Relaxed structures from a DFT study of HCOO adsorbed on Ir(211) precovered with 1.6 acac per nm²

They can include metastable forms and reference structures, such as a clean host or a free molecule. Learned potentials proposed many of the starting structures, and made any amorphous part.

A slab (C16H22Ir120O8), relaxed in rev-vdW-DF2 with the first 60 atoms held:
166
Lattice="13.643 0 0 -2.7286 13.3674 0 0 0 27.5" pbc="T T F"
Ir 6.822 0 6
Ir -0.273 1.337 6
Ir 6.276 2.674 6
Ir -0.819 4.01 6
Ir 5.73 5.347 6
Ir -1.364 6.684 6
Ir 5.184 8.02 6
Ir -1.91 9.357 6
Ir 4.639 10.694 6
Ir -2.456 12.031 6
Ir 2.183 0.446 6.788
Ir 8.732 1.782 6.788
Ir 1.637 3.119 6.788
Ir 8.186 4.456 6.788
Ir 1.091 5.792 6.788
Ir 7.64 7.129 6.788
Ir 0.546 8.466 6.788
Ir 7.094 9.803 6.788
Ir 0 11.139 6.788
Ir 6.549 12.476 6.788
Ir 11.187 0.891 7.575
Ir 4.093 2.228 7.575
Ir 10.642 3.565 7.575
Ir 3.547 4.901 7.575
Ir 10.096 6.238 7.575
Ir 3.002 7.575 7.575
Ir 9.55 8.912 7.575
Ir 2.456 10.248 7.575
Ir 9.004 11.585 7.575
Ir 1.91 12.922 7.575
Ir 0 0 8.363
Ir 6.549 1.337 8.363
Ir -0.546 2.674 8.363
Ir 6.003 4.01 8.363
Ir -1.091 5.347 8.363
Ir 5.457 6.684 8.363
Ir -1.637 8.02 8.363
Ir 4.912 9.357 8.363
Ir -2.183 10.694 8.363
Ir 4.366 12.031 8.363
Ir 9.004 0.446 9.151
Ir 1.91 1.782 9.151
Ir 8.459 3.119 9.151
Ir 1.364 4.456 9.151
Ir 7.913 5.792 9.151
Ir 0.819 7.129 9.151
Ir 7.367 8.466 9.151
Ir 0.273 9.803 9.151
Ir 6.822 11.139 9.151
Ir -0.273 12.476 9.151
Ir 4.366 0.891 9.938
Ir 10.914 2.228 9.938
Ir 3.82 3.565 9.938
Ir 10.369 4.901 9.938
Ir 3.274 6.238 9.938
Ir 9.823 7.575 9.938
Ir 2.729 8.912 9.938
Ir 9.277 10.248 9.938
Ir 2.183 11.585 9.938
Ir 8.732 12.922 9.938
Ir 13.344 1.335 10.713
Ir 6.239 2.662 10.718
Ir 12.801 4.012 10.72
Ir 5.703 5.348 10.712
Ir 12.244 6.677 10.722
Ir 5.154 8.017 10.716
Ir 11.7 9.353 10.718
Ir 4.612 10.688 10.716
Ir 11.154 12.02 10.717
Ir 4.066 13.365 10.716
Ir 0.514 8.459 11.448
Ir 6.524 12.472 11.447
Ir 2.153 0.443 11.458
Ir 8.701 1.779 11.454
Ir 1.621 3.116 11.452
Ir 8.152 4.446 11.458
Ir 1.066 5.794 11.461
Ir 7.62 7.125 11.456
Ir 7.064 9.8 11.463
Ir -0.028 11.137 11.457
Ir 11.192 0.885 12.261
Ir 4.095 2.226 12.348
Ir 10.651 3.573 12.295
Ir 3.559 4.907 12.278
Ir 10.104 6.226 12.328
Ir 3.009 7.58 12.327
Ir 9.553 8.905 12.308
Ir 2.461 10.245 12.264
Ir 9.013 11.589 12.326
Ir 1.919 12.926 12.297
Ir 13.636 0 13.106
Ir -0.53 2.672 13.111
Ir 5.989 4.01 13.082
Ir -1.07 5.353 13.143
Ir 5.474 6.686 13.116
Ir -1.633 8.017 13.127
Ir 4.925 9.358 13.125
Ir -2.164 10.696 13.139
Ir 4.376 12.023 13.114
Ir 6.562 1.332 13.151
Ir 1.341 4.441 13.744
Ir 8.961 0.426 13.757
Ir 1.905 1.784 13.778
Ir 8.4 3.127 13.763
Ir 7.891 5.783 13.772
Ir 0.798 7.152 13.781
Ir 7.333 8.458 13.774
Ir 0.232 9.777 13.757
Ir 6.822 11.158 13.786
Ir -0.333 12.495 13.765
Ir 10.834 2.208 14.53
Ir 9.743 7.551 14.545
Ir 9.21 10.233 14.548
Ir 2.089 11.556 14.532
Ir 4.312 0.855 14.56
Ir 10.302 4.871 14.552
Ir 3.205 6.238 14.578
Ir 2.635 8.916 14.574
Ir 8.64 12.932 14.574
Ir 3.728 3.539 14.655
O 5.363 4.112 16.002
H 0.173 2.096 16.285
H 5.008 11.449 16.349
O 11.86 0.275 16.393
C 11.72 1.631 16.389
O 2.719 4.015 16.406
O 3.069 9.617 16.424
C 2.919 10.974 16.414
C 5.282 5.259 16.529
C 4.068 6.049 16.53
O 4.196 0.521 16.625
C 10.337 2.149 16.581
O 10.243 4.56 16.625
C 2.772 5.351 16.557
O 9.834 7.795 16.608
O 9.428 10.037 16.603
C 1.527 11.476 16.578
H 12.796 3.466 16.8
H 9.635 1.365 16.896
C 12.932 2.378 16.877
H 0.674 5.67 16.88
H 6.663 6.841 16.897
H 0.824 10.681 16.859
C 4.116 11.728 16.93
H 3.971 12.814 16.853
H 7.384 5.2 16.964
H 4.124 7.019 17.032
C 10.069 3.446 17.199
C 6.5 5.798 17.217
C 9.663 8.924 17.162
C 1.194 12.771 17.158
C 1.632 5.931 17.353
H 1.712 7.024 17.421
H 13.124 2.106 17.931
H 4.289 11.452 17.986
H -0.653 12.582 18.176
H 6.345 5.805 18.309
H 9.729 8.939 18.265
H 1.647 5.499 18.369
C 0.4 12.806 18.429
H 8.468 3.09 18.556
C 9.503 3.472 18.588
H 3.166 0.441 18.873
H 9.493 4.497 18.979
H 0.737 12.044 19.144
H 10.069 2.808 19.257

A slab (C16H22Ir120O8), relaxed in rev-vdW-DF2 with the first 60 atoms held:
166
Lattice="13.643 0 0 -2.7286 13.3674 0 0 0 27.5" pbc="T T F"
Ir 6.822 0 6
Ir -0.273 1.337 6
Ir 6.276 2.674 6
Ir -0.819 4.01 6
Ir 5.73 5.347 6
Ir -1.364 6.684 6
Ir 5.184 8.02 6
Ir -1.91 9.357 6
Ir 4.639 10.694 6
Ir -2.456 12.031 6
Ir 2.183 0.446 6.788
Ir 8.732 1.782 6.788
Ir 1.637 3.119 6.788
Ir 8.186 4.456 6.788
Ir 1.091 5.792 6.788
Ir 7.64 7.129 6.788
Ir 0.546 8.466 6.788
Ir 7.094 9.803 6.788
Ir 0 11.139 6.788
Ir 6.549 12.476 6.788
Ir 11.187 0.891 7.575
Ir 4.093 2.228 7.575
Ir 10.642 3.565 7.575
Ir 3.547 4.901 7.575
Ir 10.096 6.238 7.575
Ir 3.002 7.575 7.575
Ir 9.55 8.912 7.575
Ir 2.456 10.248 7.575
Ir 9.004 11.585 7.575
Ir 1.91 12.922 7.575
Ir 0 0 8.363
Ir 6.549 1.337 8.363
Ir -0.546 2.674 8.363
Ir 6.003 4.01 8.363
Ir -1.091 5.347 8.363
Ir 5.457 6.684 8.363
Ir -1.637 8.02 8.363
Ir 4.912 9.357 8.363
Ir -2.183 10.694 8.363
Ir 4.366 12.031 8.363
Ir 9.004 0.446 9.151
Ir 1.91 1.782 9.151
Ir 8.459 3.119 9.151
Ir 1.364 4.456 9.151
Ir 7.913 5.792 9.151
Ir 0.819 7.129 9.151
Ir 7.367 8.466 9.151
Ir 0.273 9.803 9.151
Ir 6.822 11.139 9.151
Ir -0.273 12.476 9.151
Ir 4.366 0.891 9.938
Ir 10.914 2.228 9.938
Ir 3.82 3.565 9.938
Ir 10.369 4.901 9.938
Ir 3.274 6.238 9.938
Ir 9.823 7.575 9.938
Ir 2.729 8.912 9.938
Ir 9.277 10.248 9.938
Ir 2.183 11.585 9.938
Ir 8.732 12.922 9.938
Ir 13.343 1.338 10.712
Ir 6.248 2.669 10.714
Ir 12.798 4.012 10.717
Ir 5.705 5.349 10.715
Ir 12.247 6.682 10.718
Ir 5.155 8.014 10.717
Ir 11.704 9.355 10.722
Ir 4.61 10.688 10.72
Ir 11.155 12.019 10.716
Ir 4.064 13.36 10.718
Ir 2.149 0.439 11.447
Ir 1.614 3.121 11.446
Ir 6.523 12.47 11.45
Ir 8.698 1.78 11.455
Ir 8.163 4.451 11.451
Ir 1.066 5.793 11.456
Ir 7.614 7.123 11.461
Ir 0.512 8.47 11.489
Ir 7.061 9.798 11.466
Ir -0.024 11.128 11.488
Ir 11.191 0.885 12.262
Ir 4.095 2.222 12.262
Ir 10.646 3.575 12.296
Ir 3.557 4.904 12.294
Ir 10.105 6.227 12.333
Ir 3.017 7.561 12.324
Ir 9.554 8.905 12.309
Ir 2.456 10.241 12.284
Ir 9.016 11.588 12.329
Ir 1.925 12.927 12.32
Ir 13.64 0.004 13.113
Ir 6.559 1.33 13.128
Ir -0.535 2.681 13.116
Ir 6.002 4.014 13.11
Ir -1.083 5.36 13.137
Ir 5.475 6.686 13.14
Ir -1.632 8.018 13.112
Ir 4.926 9.355 13.126
Ir -2.169 10.707 13.117
Ir 4.383 12.022 13.125
Ir 8.963 0.427 13.759
Ir 1.864 1.774 13.756
Ir 8.4 3.127 13.764
Ir 1.306 4.464 13.76
Ir 7.886 5.778 13.776
Ir 0.822 7.121 13.783
Ir 7.339 8.459 13.776
Ir 0.254 9.792 13.838
Ir 6.823 11.157 13.786
Ir -0.302 12.532 13.767
Ir 10.833 2.208 14.533
Ir 3.736 3.544 14.539
Ir 9.748 7.552 14.548
Ir 4.275 0.912 14.564
Ir 10.301 4.872 14.555
Ir 3.224 6.203 14.553
Ir 2.693 8.894 14.558
Ir 9.211 10.234 14.551
Ir 2.109 11.585 14.573
Ir 8.641 12.932 14.574
O -0.277 9.816 15.934
H 0.155 2.073 16.274
H 6.691 3.364 16.304
O 11.852 0.273 16.402
O 4.713 1.585 16.426
C 11.71 1.628 16.392
C 4.593 2.946 16.409
O 2.841 9.407 16.485
C 2.744 10.758 16.501
C 10.331 2.154 16.584
C 3.221 3.491 16.588
O 10.253 4.564 16.624
O 3.163 5.903 16.624
O 9.851 7.797 16.606
O 9.438 10.038 16.605
H 4.848 11.17 16.565
C 1.418 11.412 16.579
C 0.174 10.662 16.746
H 12.798 3.46 16.79
H 5.707 4.764 16.811
H 9.623 1.375 16.897
C 12.927 2.372 16.877
H 2.503 2.72 16.897
C 5.817 3.674 16.898
C 3.935 11.457 17.108
H 1.436 12.35 17.145
H 3.822 12.549 17.066
C 10.076 3.455 17.203
C 2.963 4.795 17.199
C 9.673 8.923 17.161
H -1.311 11.828 17.696
H 13.119 2.101 17.932
C -0.676 10.958 17.946
H 5.995 3.406 17.956
H -1.339 10.111 18.157
H 4.045 11.136 18.16
H 9.733 8.935 18.265
H 1.305 4.539 18.503
H 8.514 3.063 18.595
C 9.532 3.489 18.599
C 2.366 4.838 18.574
H -0.072 11.216 18.826
H 9.486 4.52 18.968
H 2.415 5.856 18.979
H 2.86 4.124 19.248
H 10.136 2.863 19.273

A slab (C16H22Ir120O8), relaxed in rev-vdW-DF2 with the first 60 atoms held:
166
Lattice="13.643 0 0 -2.7286 13.3674 0 0 0 27.5" pbc="T T F"
Ir 6.822 0 6
Ir -0.273 1.337 6
Ir 6.276 2.674 6
Ir -0.819 4.01 6
Ir 5.73 5.347 6
Ir -1.364 6.684 6
Ir 5.184 8.02 6
Ir -1.91 9.357 6
Ir 4.639 10.694 6
Ir -2.456 12.031 6
Ir 2.183 0.446 6.788
Ir 8.732 1.782 6.788
Ir 1.637 3.119 6.788
Ir 8.186 4.456 6.788
Ir 1.091 5.792 6.788
Ir 7.64 7.129 6.788
Ir 0.546 8.466 6.788
Ir 7.094 9.803 6.788
Ir 0 11.139 6.788
Ir 6.549 12.476 6.788
Ir 11.187 0.891 7.575
Ir 4.093 2.228 7.575
Ir 10.642 3.565 7.575
Ir 3.547 4.901 7.575
Ir 10.096 6.238 7.575
Ir 3.002 7.575 7.575
Ir 9.55 8.912 7.575
Ir 2.456 10.248 7.575
Ir 9.004 11.585 7.575
Ir 1.91 12.922 7.575
Ir 0 0 8.363
Ir 6.549 1.337 8.363
Ir -0.546 2.674 8.363
Ir 6.003 4.01 8.363
Ir -1.091 5.347 8.363
Ir 5.457 6.684 8.363
Ir -1.637 8.02 8.363
Ir 4.912 9.357 8.363
Ir -2.183 10.694 8.363
Ir 4.366 12.031 8.363
Ir 9.004 0.446 9.151
Ir 1.91 1.782 9.151
Ir 8.459 3.119 9.151
Ir 1.364 4.456 9.151
Ir 7.913 5.792 9.151
Ir 0.819 7.129 9.151
Ir 7.367 8.466 9.151
Ir 0.273 9.803 9.151
Ir 6.822 11.139 9.151
Ir -0.273 12.476 9.151
Ir 4.366 0.891 9.938
Ir 10.914 2.228 9.938
Ir 3.82 3.565 9.938
Ir 10.369 4.901 9.938
Ir 3.274 6.238 9.938
Ir 9.823 7.575 9.938
Ir 2.729 8.912 9.938
Ir 9.277 10.248 9.938
Ir 2.183 11.585 9.938
Ir 8.732 12.922 9.938
Ir 6.794 -0.001 10.714
Ir 13.336 1.332 10.721
Ir 6.242 2.665 10.72
Ir 12.796 4.006 10.721
Ir 5.704 5.343 10.713
Ir 12.245 6.673 10.718
Ir 5.152 8.015 10.716
Ir 11.705 9.357 10.713
Ir 4.61 10.69 10.715
Ir 11.161 12.029 10.716
Ir 7.616 7.124 11.447
Ir 2.156 0.444 11.457
Ir 8.701 1.776 11.46
Ir 1.614 3.113 11.46
Ir 8.156 4.449 11.463
Ir 1.067 5.791 11.463
Ir 0.511 8.461 11.45
Ir 7.062 9.801 11.455
Ir -0.022 11.14 11.452
Ir 6.525 12.472 11.451
Ir 11.195 0.88 12.331
Ir 10.649 3.558 12.306
Ir 3.56 4.905 12.277
Ir 10.109 6.242 12.323
Ir 3.007 7.578 12.326
Ir 9.556 8.906 12.263
Ir 2.457 10.245 12.264
Ir 9.009 11.594 12.296
Ir 1.917 12.927 12.299
Ir 4.101 2.225 12.351
Ir 13.641 0.001 13.126
Ir 6.562 1.34 13.146
Ir -0.529 2.674 13.13
Ir 6.011 4.009 13.089
Ir -1.07 5.353 13.133
Ir 5.473 6.675 13.109
Ir -1.635 8.016 13.114
Ir 4.92 9.354 13.128
Ir -2.167 10.697 13.12
Ir 4.363 12.036 13.109
Ir 1.346 4.445 13.748
Ir 8.975 0.434 13.777
Ir 1.906 1.78 13.78
Ir 8.432 3.113 13.774
Ir 7.917 5.811 13.779
Ir 0.798 7.151 13.781
Ir 7.325 8.449 13.758
Ir 0.233 9.781 13.759
Ir 6.761 11.148 13.763
Ir -0.335 12.489 13.764
Ir 10.841 2.205 14.545
Ir 10.297 4.886 14.546
Ir 9.194 10.229 14.533
Ir 2.093 11.557 14.539
Ir 4.309 0.851 14.562
Ir 3.213 6.24 14.577
Ir 9.729 7.584 14.572
Ir 2.637 8.915 14.571
Ir 8.66 12.893 14.553
Ir 3.729 3.54 14.652
O 5.344 4.068 16.004
H -1.49 10.061 16.283
H 5.052 11.414 16.301
O 2.71 4.027 16.397
O 10.187 8.282 16.408
O 3.097 9.611 16.419
C 10.06 9.639 16.397
C 2.96 10.97 16.404
C 4.095 6.036 16.521
H 7.072 6.317 16.514
O 4.247 0.536 16.629
O 10.983 2.463 16.6
O 10.528 4.695 16.6
C 5.284 5.208 16.551
C 2.784 5.359 16.555
C 8.686 10.18 16.582
C 1.579 11.493 16.591
O 8.619 12.59 16.623
H 11.165 11.46 16.794
H 4.05 12.801 16.81
H 0.694 5.689 16.911
H 7.968 9.409 16.893
C 11.283 10.371 16.883
H 0.875 10.711 16.903
C 4.174 11.713 16.895
H 4.165 7.002 17.029
C 10.802 3.588 17.156
C 6.517 5.691 17.244
C 8.441 11.482 17.204
C 1.304 12.794 17.197
C 1.661 5.952 17.364
H 1.747 7.045 17.42
H 7.166 4.848 17.51
H 11.471 10.098 17.938
H 4.354 11.445 17.953
H 6.286 6.313 18.119
H 10.895 3.607 18.256
H 1.691 5.53 18.384
H -0.392 12.561 18.452
H 6.893 11.092 18.611
C 7.91 11.519 18.605
C 0.673 12.836 18.556
H 3.457 0.482 18.97
H 7.867 12.551 18.972
H 1.132 12.106 19.238
H 8.522 10.895 19.274

A slab (C16H22Ir120O8), relaxed in rev-vdW-DF2 with the first 60 atoms held:
166
Lattice="13.643 0 0 -2.7286 13.3674 0 0 0 27.5" pbc="T T F"
Ir 6.822 0 6
Ir -0.273 1.337 6
Ir 6.276 2.674 6
Ir -0.819 4.01 6
Ir 5.73 5.347 6
Ir -1.364 6.684 6
Ir 5.184 8.02 6
Ir -1.91 9.357 6
Ir 4.639 10.694 6
Ir -2.456 12.031 6
Ir 2.183 0.446 6.788
Ir 8.732 1.782 6.788
Ir 1.637 3.119 6.788
Ir 8.186 4.456 6.788
Ir 1.091 5.792 6.788
Ir 7.64 7.129 6.788
Ir 0.546 8.466 6.788
Ir 7.094 9.803 6.788
Ir 0 11.139 6.788
Ir 6.549 12.476 6.788
Ir 11.187 0.891 7.575
Ir 4.093 2.228 7.575
Ir 10.642 3.565 7.575
Ir 3.547 4.901 7.575
Ir 10.096 6.238 7.575
Ir 3.002 7.575 7.575
Ir 9.55 8.912 7.575
Ir 2.456 10.248 7.575
Ir 9.004 11.585 7.575
Ir 1.91 12.922 7.575
Ir 0 0 8.363
Ir 6.549 1.337 8.363
Ir -0.546 2.674 8.363
Ir 6.003 4.01 8.363
Ir -1.091 5.347 8.363
Ir 5.457 6.684 8.363
Ir -1.637 8.02 8.363
Ir 4.912 9.357 8.363
Ir -2.183 10.694 8.363
Ir 4.366 12.031 8.363
Ir 9.004 0.446 9.151
Ir 1.91 1.782 9.151
Ir 8.459 3.119 9.151
Ir 1.364 4.456 9.151
Ir 7.913 5.792 9.151
Ir 0.819 7.129 9.151
Ir 7.367 8.466 9.151
Ir 0.273 9.803 9.151
Ir 6.822 11.139 9.151
Ir -0.273 12.476 9.151
Ir 4.366 0.891 9.938
Ir 10.914 2.228 9.938
Ir 3.82 3.565 9.938
Ir 10.369 4.901 9.938
Ir 3.274 6.238 9.938
Ir 9.823 7.575 9.938
Ir 2.729 8.912 9.938
Ir 9.277 10.248 9.938
Ir 2.183 11.585 9.938
Ir 8.732 12.922 9.938
Ir 6.79 -0.001 10.72
Ir 13.347 1.331 10.71
Ir 6.246 2.665 10.72
Ir 12.798 4.011 10.714
Ir 5.703 5.343 10.712
Ir 12.247 6.679 10.721
Ir 5.163 8.022 10.709
Ir 11.705 9.353 10.713
Ir 4.606 10.685 10.717
Ir 11.156 12.022 10.721
Ir 1.616 3.109 11.448
Ir 1.067 5.785 11.447
Ir 2.158 0.435 11.485
Ir 8.707 1.78 11.451
Ir 8.155 4.45 11.456
Ir 7.621 7.126 11.456
Ir 0.522 8.462 11.454
Ir 7.062 9.799 11.468
Ir -0.032 11.145 11.485
Ir 6.511 12.47 11.457
Ir 11.192 0.886 12.263
Ir 4.097 2.238 12.343
Ir 10.647 3.577 12.294
Ir 3.549 4.89 12.295
Ir 10.109 6.229 12.331
Ir 3.013 7.572 12.263
Ir 9.555 8.907 12.306
Ir 2.473 10.238 12.32
Ir 9.016 11.593 12.329
Ir 1.906 12.92 12.29
Ir 0.007 0.005 13.106
Ir 6.564 1.34 13.138
Ir 13.094 2.679 13.109
Ir 6.002 4.017 13.111
Ir -1.071 5.349 13.145
Ir 5.483 6.697 13.1
Ir -1.624 8.032 13.131
Ir 4.914 9.359 13.139
Ir -2.171 10.68 13.107
Ir 4.371 12.023 13.119
Ir 0.777 7.122 13.749
Ir 8.962 0.429 13.76
Ir 1.856 1.816 13.769
Ir 8.398 3.128 13.763
Ir 1.324 4.436 13.762
Ir 7.892 5.789 13.775
Ir 7.339 8.46 13.776
Ir 0.289 9.785 13.776
Ir 6.825 11.159 13.79
Ir -0.299 12.465 13.833
Ir 10.825 2.209 14.529
Ir 3.227 6.249 14.514
Ir 9.752 7.557 14.547
Ir 4.284 0.877 14.59
Ir 3.783 3.583 14.579
Ir 10.303 4.873 14.553
Ir 2.653 8.865 14.593
Ir 9.209 10.236 14.551
Ir 2.154 11.567 14.55
Ir 8.649 12.935 14.579
O -0.841 12.429 15.904
H 0.153 2.173 16.287
H 6.536 5.403 16.34
O 11.889 0.308 16.39
C 11.715 1.66 16.386
H 6.214 3.655 16.497
C 4.037 6.293 16.48
C 2.704 6.873 16.546
H 4.868 7.005 16.535
O 2.657 8.243 16.513
O 2.27 12.01 16.491
C 2.18 13.36 16.532
H 7.005 0.436 16.577
C 3.585 0.638 16.585
C 10.321 2.147 16.583
O 10.213 4.557 16.619
C 4.438 4.886 16.557
O 9.918 7.819 16.598
O 9.498 10.057 16.594
O 3.606 3.875 16.666
H 12.745 3.523 16.787
C 5.902 4.651 16.836
H 0.589 6.575 16.767
C -0.351 13.186 16.773
H 9.638 1.348 16.901
C 12.906 2.44 16.877
H 1.587 5.128 17.143
C 6.103 0.655 17.169
H 3.574 1.575 17.154
H 5.966 1.74 17.239
C 10.022 3.443 17.188
C 1.528 6.222 17.219
C 9.766 8.95 17.151
H 13.093 2.185 17.936
H 6.058 4.734 17.928
H -2.048 12.809 18.025
C -1.031 13.213 18.107
H 6.243 0.236 18.181
H 9.882 8.975 18.249
H 1.528 6.513 18.285
H 1.681 0.868 18.512
H 8.382 3.053 18.488
C 9.402 3.469 18.553
H -0.442 12.595 18.807
H 9.345 4.498 18.928
H 9.962 2.832 19.254

A slab (C15H21Ir120O6), relaxed in rev-vdW-DF2 with the first 60 atoms held:
162
Lattice="13.643 0 0 -2.7286 13.3674 0 0 0 27.5" pbc="T T F"
Ir 6.822 0 6
Ir -0.273 1.337 6
Ir 6.276 2.674 6
Ir -0.819 4.01 6
Ir 5.73 5.347 6
Ir -1.364 6.684 6
Ir 5.184 8.02 6
Ir -1.91 9.357 6
Ir 4.639 10.694 6
Ir -2.456 12.031 6
Ir 2.183 0.446 6.788
Ir 8.732 1.782 6.788
Ir 1.637 3.119 6.788
Ir 8.186 4.456 6.788
Ir 1.091 5.792 6.788
Ir 7.64 7.129 6.788
Ir 0.546 8.466 6.788
Ir 7.094 9.803 6.788
Ir 0 11.139 6.788
Ir 6.549 12.476 6.788
Ir 11.187 0.891 7.575
Ir 4.093 2.228 7.575
Ir 10.642 3.565 7.575
Ir 3.547 4.901 7.575
Ir 10.096 6.238 7.575
Ir 3.002 7.575 7.575
Ir 9.55 8.912 7.575
Ir 2.456 10.248 7.575
Ir 9.004 11.585 7.575
Ir 1.91 12.922 7.575
Ir 0 0 8.363
Ir 6.549 1.337 8.363
Ir -0.546 2.674 8.363
Ir 6.003 4.01 8.363
Ir -1.091 5.347 8.363
Ir 5.457 6.684 8.363
Ir -1.637 8.02 8.363
Ir 4.912 9.357 8.363
Ir -2.183 10.694 8.363
Ir 4.366 12.031 8.363
Ir 9.004 0.446 9.151
Ir 1.91 1.782 9.151
Ir 8.459 3.119 9.151
Ir 1.364 4.456 9.151
Ir 7.913 5.792 9.151
Ir 0.819 7.129 9.151
Ir 7.367 8.466 9.151
Ir 0.273 9.803 9.151
Ir 6.822 11.139 9.151
Ir -0.273 12.476 9.151
Ir 4.366 0.891 9.938
Ir 10.914 2.228 9.938
Ir 3.82 3.565 9.938
Ir 10.369 4.901 9.938
Ir 3.274 6.238 9.938
Ir 9.823 7.575 9.938
Ir 2.729 8.912 9.938
Ir 9.277 10.248 9.938
Ir 2.183 11.585 9.938
Ir 8.732 12.922 9.938
Ir 13.345 1.338 10.712
Ir 6.248 2.668 10.716
Ir 12.799 4.012 10.718
Ir 5.703 5.346 10.716
Ir 12.249 6.685 10.718
Ir 5.153 8.013 10.718
Ir 11.708 9.357 10.722
Ir 4.607 10.69 10.721
Ir 11.16 12.019 10.716
Ir 4.063 13.361 10.72
Ir 2.15 0.439 11.446
Ir 1.615 3.121 11.446
Ir 8.697 1.78 11.458
Ir 8.159 4.449 11.454
Ir 1.064 5.793 11.455
Ir 7.609 7.121 11.459
Ir 0.512 8.47 11.486
Ir 7.055 9.8 11.465
Ir -0.023 11.128 11.485
Ir 6.519 12.471 11.451
Ir 11.187 0.895 12.26
Ir 4.095 2.221 12.265
Ir 10.646 3.565 12.298
Ir 3.554 4.903 12.295
Ir 10.111 6.201 12.304
Ir 3.015 7.561 12.326
Ir 9.557 8.908 12.263
Ir 2.453 10.241 12.286
Ir 9.01 11.617 12.296
Ir 1.924 12.927 12.323
Ir 13.633 0.004 13.115
Ir 6.562 1.33 13.13
Ir -0.537 2.68 13.118
Ir 6 4.012 13.11
Ir -1.089 5.358 13.138
Ir 5.471 6.683 13.134
Ir 11.998 8.015 13.125
Ir 4.92 9.355 13.119
Ir -2.183 10.706 13.131
Ir 4.38 12.023 13.126
Ir 8.968 0.421 13.764
Ir 1.862 1.773 13.756
Ir 8.403 3.135 13.769
Ir 1.304 4.463 13.76
Ir 7.893 5.79 13.781
Ir 0.814 7.12 13.781
Ir 7.347 8.461 13.782
Ir 0.243 9.791 13.835
Ir 6.833 11.152 13.79
Ir -0.309 12.53 13.767
Ir 10.833 2.205 14.534
Ir 3.733 3.543 14.54
Ir 9.717 7.58 14.505
Ir 9.192 10.198 14.507
Ir 4.272 0.91 14.566
Ir 10.299 4.898 14.562
Ir 3.22 6.202 14.553
Ir 2.687 8.894 14.557
Ir 2.101 11.583 14.574
Ir 8.656 12.906 14.584
O -0.282 9.806 15.926
H 0.156 2.081 16.275
H 6.688 3.359 16.304
O 11.858 0.276 16.403
O 4.708 1.583 16.428
C 11.711 1.631 16.39
C 4.59 2.944 16.411
O 2.838 9.401 16.484
C 2.738 10.752 16.504
C 10.329 2.151 16.585
C 3.22 3.492 16.589
O 10.254 4.563 16.636
O 3.16 5.904 16.624
H 4.84 11.168 16.565
C 1.411 11.4 16.579
C 0.171 10.639 16.748
H 12.794 3.467 16.788
H 5.707 4.761 16.81
H 9.626 1.369 16.899
C 12.926 2.379 16.876
H 2.499 2.724 16.899
C 5.815 3.671 16.898
C 3.928 11.453 17.11
H 1.423 12.337 17.149
H 3.812 12.544 17.07
C 10.072 3.449 17.207
C 2.967 4.798 17.202
H -1.174 11.873 17.811
H 13.116 2.11 17.932
H 5.993 3.403 17.956
C -0.661 10.906 17.966
H -1.422 10.127 18.085
H 4.041 11.129 18.16
H 1.33 4.526 18.53
H 8.509 3.036 18.592
C 9.521 3.475 18.601
C 2.387 4.841 18.584
H -0.04 10.999 18.868
H 9.462 4.503 18.975
H 2.428 5.861 18.984
H 10.13 2.853 19.274
H 2.9 4.137 19.255
